Simulation summary

[PBEsol] CaCoNi2Ga4 (R-3m): heat of formation = -0.42 eV per atom
[PBEsol] In5Sc3 (No. 65): heat of formation = -0.44 eV per atom